DFT results

silicon-I, vanadium in an interstitial position, charge 0, spin 5/2, about Td symmetry, nucleus: Si with 4 Si at 2.36 Å, 6.09 Å from the atom with the most spin, mean of 24 alike; r²SCAN on HSE06 geometries (remark: the ground state is unsure); spin-up minus spin-down electron count in the atom's Voronoi cell: 0.010 electrons
4H-silicon carbide, H_i, 4H polytype, charge 0, spin 1/2, about C3v symmetry, nucleus: C with 4 Si at 1.88 to 1.89 Å, 2.31 Å from the atom with the most spin, mean of 3 alike; r²SCAN on HSE06 geometries (remark: this charge is never the stable one); spin-up minus spin-down electron count in the atom's Voronoi cell: 0.038 electrons
alpha-quartz silicon dioxide, Ag_Si, charge -2, spin 1/2, about C2 symmetry, nucleus: Si with 4 O at 1.56 to 1.65 Å, 3.16 Å from the atom with the most spin, mean of 2 alike; PBEsol on HSE06 geometries; spin-up minus spin-down electron count in the atom's Voronoi cell: 0.005 electrons
monoclinic hafnia (space group No. 14), Hf_i, charge -1, spin 1/2, about C1 symmetry, nucleus: Hf with 6 O at 2.11 to 2.50 Å and 3 Hf at 2.61 to 2.84 Å, part of the defect and with the most spin; r²SCAN on HSE06 geometries; spin-up minus spin-down electron count in the atom's Voronoi cell: 0.234 electrons
Si2N2O (space group Cmc21), vacancy of O, charge -1, spin 1/2, about C1 symmetry, nucleus: Si with 3 N at 1.79 to 1.83 Å and 1 Si at 2.38 Å, 2.38 Å from the atom with the most spin; r²SCAN on HSE06 geometries; spin-up minus spin-down electron count in the atom's Voronoi cell: 0.260 electrons
zinc-blende gallium(III) phosphide, Vac_Ga, charge 0, spin 3/2, about Td symmetry, nucleus: Ga with 4 P at 2.36 Å, 5.95 Å from the atom with the most spin, mean of 12 alike; PBEsol on HSE06 geometries; spin-up minus spin-down electron count in the atom's Voronoi cell: 0.001 electrons
zinc-blende GaAs (space group F-43m), vacancy of As next to interstitial H, charge +1, spin 1/2, about Cs symmetry, nucleus: As with 4 Ga at 2.45 Å, 6.22 Å from the atom with the most spin; PBEsol on HSE06 geometries (remark: this charge is never the stable one); spin-up minus spin-down electron count in the atom's Voronoi cell: 0.016 electrons
zinc-blende indium(III) phosphide (space group No. 216), Vac_In–Vac_P pair, charge +1, spin 1/2, about Cs symmetry, nucleus: P with 4 In at 2.56 Å, 4.09 Å from the atom with the most spin, mean of 2 alike; r²SCAN on HSE06 geometries; spin-up minus spin-down electron count in the atom's Voronoi cell: 0.046 electrons